| compound | space group | functional | theoretical band gap [eV] |
|---|---|---|---|
| Pd3Mg | I4/mmm | r2SCAN-L | 0.00 |